Calculated properties

Task: estimate the r²SCAN+rVV10 result for Y in place of Zr paired with a vacancy of O at the 180° domain wall on (010) in polar orthorhombic (Pca21) ZrO2 (with the tetragonal pattern reversed and the polar layers in register, which is locally Pbca, charge +1, defect at (0, 0, 0) and (-0.25, -0.25, -0.25) of the non-polar parent's cell, 3-fold O site, one defect per 54 Å² of wall).
Answer: shortest bond distance around Y at the energetically preferred domain-wall site 2.23 Å, QTAIM (Bader) net charge of Y at its lowest-energy position at the domain wall 2.27 e, shortest Y bond length in the preferred domain 2.24 Å and Bader partial charge of the yttrium atom in its preferred domain 2.27 e